Calculated properties

r2SCAN+rVV10 gives rhombohedral MnSc$_7$Br$_{12}$ (space group R-3, rhombohedral) a net magnetic moment of 0.00 μB/atom.